compound	space group	case	functional	result
chromium nitride (CrN)	I4/mmm, No. 139	cobalt-on-chromium substitution, 1 in every 16 substituted	DFT-PBEsol	density of states within about 0.4 eV of the Fermi level 0.786 states/eV per atom; spin polarisation near the Fermi level 9.13 %; net spin moment of the cell 1.291 μB; largest spin moment on one atom 2.015 μB
Y8Ru	P-62m	-	rMS-RPBEl	density of states within about 0.4 eV of the Fermi level 1.269 states/eV per atom